First-principles data

Calculations on the etch step (*O)3GeF + HCl(g) → (*O)2GeClF + *OH (HCl breaking the Ge-O back bond; Ge in place of the reacting Si atom) on OH-terminated SiO2(101) (α-cristobalite, single silanols, 4.9 OH nm⁻²) (1.63 nm² cell) with transition-state theory on HSE06-D3(BJ)//r2SCAN+rVV10 (remark: r2SCAN+rVV10 missed its lab check on barriers) yield a base-10 logarithm of the reaction rate in s⁻¹ per unoccupied site, starting from the gaseous reactant at 1 Torr and 25 °C of -8.6, a base-10 logarithm of the reaction rate in s⁻¹ per unoccupied site, starting from the gaseous reactant at 1 Torr and 250 °C of -3.9, a base-10 logarithm of the reaction rate in s⁻¹ per unoccupied site, starting from the gaseous reactant at 1 Torr and 600 °C of -1.3, a log₁₀ of the surface reaction rate constant k (s⁻¹) from the adsorbed state at 25 °C of -3.6, a log₁₀ of the surface reaction rate constant k (s⁻¹) from the adsorbed state at 250 °C of 2.8 and a log₁₀ of the surface reaction rate constant k (s⁻¹) from the adsorbed state at 600 °C of 6.2.
With transition-state theory on HSE06-D3(BJ)//r2SCAN+rVV10 with a ωB97M-V cluster correction, we obtain for the etch step (*Si)(*SiH)SiF2 + HF(g) → (*SiH)SiF3 + *SiH (HF breaking the Si-Si back bond; once the site has reacted with 1 HF) on H/Si(110) at a coverage of one H on every top-layer Si atom (1.25 nm² cell) (remark: r2SCAN+rVV10 missed its lab check on barriers; a higher saddle may lie on the way) a base-10 logarithm of the reaction rate in s⁻¹ per unoccupied site, starting from the gaseous reactant at 1 Torr and 25 °C of -16.9, a base-10 logarithm of the reaction rate in s⁻¹ per unoccupied site, starting from the gaseous reactant at 1 Torr and 250 °C of -8.5, a base-10 logarithm of the reaction rate in s⁻¹ per unoccupied site, starting from the gaseous reactant at 1 Torr and 600 °C of -4.0, a log₁₀ of the surface reaction rate constant k (s⁻¹) from the adsorbed state at 25 °C of -11.1 and a log₁₀ of the surface reaction rate constant k (s⁻¹) from the adsorbed state at 250 °C of -1.4.